| Crystal | Case | Functional | Remark | Result |
|---|---|---|---|---|
| amorphous In-Ga-Zn oxide (In:Ga:Zn = 2:1:2) | In atom (bonded to 6 O; 3.03 Å from the defect) at interstitial H (charge -1; as a hydroxyl; nearest metals Zn at 2.6 Å, In at 2.6 Å, In at 2.9 Å, In at 2.9 Å and In at 3.0 Å) | DFT (r2SCAN) | such values missed their lab check, which had only other elements; a learned potential made the glass; it may ionize in a larger cell; metals trap two of the electrons, and in HSE06 such forms are almost never as stable as charge +1 | quadrupole coupling C_Q of ¹¹⁵In 206 MHz; field-gradient asymmetry η 0.63 |
| amorphous InZnO_x (In/Zn = 5/1) | In atom (bonded to 6 O; 3.92 Å from the defect) at an O vacancy holding one H (charge +1; as H on metal; the missing O was bonded to 2 In and 2 Zn; nearest metals Zn at 1.9 Å, In at 2.2 Å, In at 2.3 Å, Zn at 2.7 Å and In at 3.8 Å) | DFT (r2SCAN) | such values missed their lab check, which had only other elements; a learned potential made the glass | quadrupole coupling C_Q of ¹¹⁵In 160 MHz; field-gradient asymmetry η 0.82 |
| amorphous InGaZnO_x (In/Ga/Zn molar ratio 4/2/3) | In atom (with a share of the trapped electrons; neighbours O at 2.14, 2.22, 2.27 and 2.36 Å; nearest metal In at 2.84 Å; 1.84 Å from the defect) at an O vacancy holding one H (charge -1; as H on metal; the missing O was bonded to 2 In and 1 Ga; nearest metals In at 1.8 Å, In at 1.8 Å, Ga at 2.1 Å, In at 3.1 Å and Ga at 3.2 Å) | DFT (r2SCAN) | such values missed their lab check, which had only other elements; a learned potential made the glass; it may ionize in a larger cell; metals trap two of the electrons, and in HSE06 such forms are almost never as stable as charge +1; the sign means little, as η is near 1 | quadrupole coupling C_Q of ¹¹⁵In 202 MHz; field-gradient asymmetry η 0.87 |
| amorphous InGaO_x (In/Ga = 2/1) | In atom (bonded to 7 O; to 6 O without the defect; 3.96 Å from the defect) at an O vacancy (charge 0; the missing O was bonded to 2 In and 2 Ga; nearest metals In at 1.8 Å, Ga at 1.8 Å, In at 2.1 Å, Ga at 2.3 Å and Ga at 3.7 Å) | DFT (r2SCAN) | such values missed their lab check, which had only other elements; a learned potential made the glass | quadrupole coupling C_Q of ¹¹⁵In -174 MHz; field-gradient asymmetry η 0.83 |
| amorphous In-Ga-Zn oxide (In:Ga:Zn = 10:1:1) | In atom (bonded to 5 O; 3.35 Å from the defect) at interstitial H (charge -1; as a hydroxyl; nearest metals Zn at 2.5 Å, In at 2.6 Å, In at 2.8 Å, In at 2.9 Å and In at 3.3 Å) | HSE06 on r²SCAN geometries | such values missed their lab check, which had only other elements; a learned potential made the glass; it may ionize in a larger cell; metals trap two of the electrons, and in HSE06 such forms are almost never as stable as charge +1 | quadrupole coupling C_Q of ¹¹⁵In 286 MHz |
| amorphous InGaZnO_x (In/Ga/Zn molar ratio 3/1/1) | In atom (bonded to 6 O; 3.74 Å from the defect) at an O vacancy (charge +2; the missing O was bonded to 2 In, 1 Ga and 1 Zn; nearest metals Zn at 2.3 Å, In at 2.5 Å, In at 2.7 Å, Ga at 2.9 Å and In at 3.1 Å) | LAK on r²SCAN geometries | such values missed their lab check, which had only other elements; a learned potential made the glass | quadrupole coupling C_Q of ¹¹⁵In 240 MHz |
| amorphous In-Zn oxide (In:Zn = 2:1) | In atom (bonded to 5 O; 3.51 Å from the defect) at interstitial H (charge -1; as a hydroxyl; nearest metals Zn at 2.1 Å, Zn at 2.4 Å, In at 2.7 Å, In at 2.8 Å and In at 2.9 Å) | HSE06 on r²SCAN geometries | such values missed their lab check, which had only other elements; a learned potential made the glass; it may ionize in a larger cell; metals trap two of the electrons, and in HSE06 such forms are almost never as stable as charge +1 | quadrupole coupling C_Q of ¹¹⁵In 221 MHz |
| amorphous InGaO_x (In/Ga = 1/1) | In atom (bonded to 5 O at 2.05 to 2.37 Å) (the higher in coupling of 2 such), defect-free, melt-quenched sample 8 | DFT (r2SCAN) | such values missed their lab check, which had only other elements; a learned potential made the glass | quadrupole coupling C_Q of ¹¹⁵In 338 MHz; field-gradient asymmetry η 0.78 |
| a-In2O3 | In atom (bonded to 6 O at 2.12 to 2.34 Å), defect-free, melt-quenched sample 7 | DFT (r2SCAN) | such values missed their lab check, which had only other elements; a learned potential made the glass | quadrupole coupling C_Q of ¹¹⁵In 151 MHz; field-gradient asymmetry η 0.27 |
| amorphous InGaZnO_x (In/Ga/Zn molar ratio 1/1/2) | In atom (bonded to 4 O at 2.02 to 2.14 Å), defect-free, melt-quenched sample 7 | HSE06 on r²SCAN geometries | such values missed their lab check, which had only other elements; a learned potential made the glass | quadrupole coupling C_Q of ¹¹⁵In 237 MHz |
| amorphous InGaO_x (In/Ga = 1/2) | In atom (bonded to 5 O; 3.84 Å from the defect) at an O vacancy holding one H (charge -1; as H on metal; the missing O was bonded to 3 In and 1 Ga; nearest metals Ga at 1.8 Å, In at 2.2 Å, In at 2.4 Å, In at 2.7 Å and Ga at 2.8 Å) | HSE06 on r²SCAN geometries | such values missed their lab check, which had only other elements; a learned potential made the glass; metals trap two of the electrons, and in HSE06 such forms are almost never as stable as charge +1; includes a lasting rearrangement of the glass; the sign means little, as η is near 1 | quadrupole coupling C_Q of ¹¹⁵In 152 MHz |
| amorphous InGaZnO_x (In/Ga/Zn molar ratio 2/3/1) | In atom (bonded to 5 O; 3.53 Å from the defect) at interstitial H (charge -1; as H on metal; nearest metals Ga at 1.7 Å, Zn at 1.7 Å, Ga at 2.5 Å, In at 3.5 Å and In at 3.6 Å) | HSE06 on r²SCAN geometries | such values missed their lab check, which had only other elements; a learned potential made the glass; usually not the lowest form at this charge; includes a lasting rearrangement of the glass | quadrupole coupling C_Q of ¹¹⁵In 283 MHz |
| amorphous InGaZnO_x (In/Ga/Zn molar ratio 2/1/1) | In atom (bonded to 6 O; 3.76 Å from the defect) at interstitial H (charge -1; as a hydroxyl; nearest metals Ga at 2.2 Å, Zn at 2.3 Å, In at 2.4 Å, In at 3.0 Å and In at 3.0 Å) | HSE06 on r²SCAN geometries | such values missed their lab check, which had only other elements; a learned potential made the glass; it may ionize in a larger cell; metals trap two of the electrons, and in HSE06 such forms are almost never as stable as charge +1; the sign means little, as η is near 1 | quadrupole coupling C_Q of ¹¹⁵In -174 MHz |
| amorphous InZnO_x (In/Zn = 1/3) | In atom (bonded to 6 O; 2.88 Å from the defect) at interstitial H (charge +1; as a hydroxyl; nearest metals Zn at 2.3 Å, Zn at 2.4 Å, In at 2.6 Å, In at 2.8 Å and In at 2.9 Å) | HSE06 on r²SCAN geometries | such values missed their lab check, which had only other elements; a learned potential made the glass | quadrupole coupling C_Q of ¹¹⁵In 261 MHz |
| amorphous InGaZnO_x (In/Ga/Zn molar ratio 1/4/1) | In atom (bonded to 6 O at 2.10 to 2.47 Å), defect-free, melt-quenched sample 8 | DFT (r2SCAN) | such values missed their lab check, which had only other elements; a learned potential made the glass | quadrupole coupling C_Q of ¹¹⁵In 161 MHz; field-gradient asymmetry η 0.27 |
| amorphous InZnO_x (In/Zn = 1/2) | In atom (bonded to 4 O and 1 H; to 5 O without the defect; 1.90 Å from the defect) at an O vacancy with one H 4.2 Å away (charge -1; as H on metal; the missing O was bonded to 2 In and 2 Zn; the metals nearest to the vacant site are In at 1.6 Å, Zn at 2.0 Å, Zn at 2.5 Å, In at 3.1 Å and Zn at 3.3 Å) | DFT (r2SCAN) | such values missed their lab check, which had only other elements; a learned potential made the glass; it may ionize in a larger cell; metals trap two of the electrons, and in HSE06 such forms are almost never as stable as charge +1 | quadrupole coupling C_Q of ¹¹⁵In -160 MHz; field-gradient asymmetry η 0.73 |
| amorphous InZnO_x (In/Zn = 1/1) | In atom (bonded to 6 O at 2.11 to 2.31 Å) (the higher in coupling of 2 such), defect-free, melt-quenched sample 5 | DFT (r2SCAN) | such values missed their lab check, which had only other elements; a learned potential made the glass | quadrupole coupling C_Q of ¹¹⁵In 199 MHz; field-gradient asymmetry η 0.62 |
| amorphous InGaZnO_x (In/Ga/Zn molar ratio 1/3/2) | In atom (bonded to 6 O at 2.12 to 2.24 Å), defect-free, melt-quenched sample 6 | DFT (r2SCAN) | such values missed their lab check, which had only other elements; a learned potential made the glass | quadrupole coupling C_Q of ¹¹⁵In 137 MHz; field-gradient asymmetry η 0.73 |
| amorphous InGaZnO_x (In/Ga/Zn molar ratio 4/1/1) | In atom (bonded to 5 O at 2.08 to 2.27 Å), defect-free, melt-quenched sample 5 | DFT (r2SCAN) | such values missed their lab check, which had only other elements; a learned potential made the glass | quadrupole coupling C_Q of ¹¹⁵In -238 MHz; field-gradient asymmetry η 0.65 |
| amorphous InGaZnO_x (In/Ga/Zn molar ratio 3/2/1) | In atom (bonded to 6 O at 2.10 to 2.26 Å), defect-free, melt-quenched sample 7 | DFT (r2SCAN) | such values missed their lab check, which had only other elements; a learned potential made the glass | quadrupole coupling C_Q of ¹¹⁵In 166 MHz; field-gradient asymmetry η 0.52 |
| amorphous InGaO_x (In/Ga = 3/1) | In atom (bonded to 5 O; to 6 O without the defect; 2.77 Å from the defect) at an O vacancy holding one H (charge +1; as H on metal; the missing O was bonded to 4 In; nearest metals In at 1.9 Å, In at 2.3 Å, In at 2.6 Å, In at 2.8 Å and In at 3.3 Å) | LAK on r²SCAN geometries | such values missed their lab check, which had only other elements; a learned potential made the glass | quadrupole coupling C_Q of ¹¹⁵In -374 MHz |
| a-InGaZnO4 obtained at a quenching rate of 3 K ps⁻¹ | In atom (bonded to 5 O; to 6 O without the defect; 2.40 Å from the defect) at an O vacancy (charge +2; the missing O was bonded to 2 In, 1 Ga and 1 Zn; nearest metals Zn at 2.3 Å, Ga at 2.3 Å, In at 2.4 Å, In at 2.4 Å and Zn at 3.7 Å) | LAK on r²SCAN geometries | such values missed their lab check, which had only other elements; a learned potential made the glass | quadrupole coupling C_Q of ¹¹⁵In -168 MHz |
| amorphous InGaZnO_x (In/Ga/Zn molar ratio 5/1/3) | In atom (bonded to 5 O and 1 H; to 6 O without the defect; 2.00 Å from the defect) at an O vacancy holding one H (charge +1; as H on metal; the missing O was bonded to 3 In and 1 Zn; nearest metals Zn at 1.9 Å, In at 2.1 Å, In at 2.2 Å, In at 2.8 Å and Zn at 3.0 Å) | LAK on r²SCAN geometries | such values missed their lab check, which had only other elements; a learned potential made the glass | quadrupole coupling C_Q of ¹¹⁵In 130 MHz |
| amorphous InGaZnO_x (In/Ga/Zn molar ratio 1/2/1) | In atom (with a share of the trapped electrons; neighbours O at 2.11, 2.25, 2.40 and 2.42 Å; nearest metal Ga at 2.63 Å; 1.39 Å from the defect) at an O vacancy with one H 3.9 Å away (charge -1; as H on metal; the missing O was bonded to 1 In and 2 Ga; the metals nearest to the vacant site are In at 1.4 Å, Ga at 1.7 Å, Zn at 2.2 Å, Ga at 2.8 Å and Zn at 3.6 Å) | LAK on r²SCAN geometries | such values missed their lab check, which had only other elements; a learned potential made the glass; metals trap two of the electrons, and in HSE06 such forms are almost never as stable as charge +1 | quadrupole coupling C_Q of ¹¹⁵In -495 MHz; field-gradient asymmetry η 0.16 |